Simulation summary

formula, symmetry, functional, ΔE_f [eV/atom]
CoGa3Si2O10, P2_12_12, r2SCAN, -2.3
RbLiY2Ge2S6, P2_1/m, r2SCAN+rVV10, -1.5
Li2SrB13, Cmmm, r2SCAN, -0.3
ThPaSe4, P2/m, r2SCAN+D4, -1.7